HSE06 hybrid DFT run on BrCsI (C2/m, No. 12), C2/m atomic arrangement with 50% mixed pairs finished: cell volume per atom = 53.3 A^3/atom
r2SCAN meta-GGA run on rutile VO2 (P42/mnm), -2.25% uniaxial strain along [110] finished: net spin moment = 0.33 Bohr magnetons per atom